Calculated properties

optB86b-vdW on r2SCAN geometries run on hexagonal ZrB2 in P6/mmm, solute Re atoms, rich limits from the elemental reference phases or the onset of spontaneous vacancy formation, neglecting secondary compound phases (remark: the same calculation in r2SCAN missed its lab check; may not be converged with the cell's size; this route is in doubt) finished: equilibrium activation energy of diffusion by Zr vacancies, from its most stable site (Zr-rich) = 10.49 eV, equilibrium activation energy of diffusion by Zr vacancies, from its most stable site (B-rich) = 7.33 eV
RPBE on r2SCAN geometries run on cubic ZrN in Fm-3m, solute K atoms, rich limits from the elemental reference phases or the onset of spontaneous vacancy formation, neglecting secondary compound phases (remark: the same calculation in r2SCAN missed its lab check) finished: equilibrium activation energy of diffusion by Zr vacancies, from its most stable site (Zr-rich) = 5.85 eV, equilibrium activation energy of diffusion by Zr vacancies, from its most stable site (N-rich) = 3.88 eV